Calculated properties

DFT-r2SCAN predicts that a (114)-oriented Ta$_2$Cu surface (I4/mmm) has a surface energy of 2.51 J/m2.
r2SCAN+rVV10 predicts that the (110) surface of pyrite-type OsS2 (Pa-3) has a surface energy of 2.11 J/m2.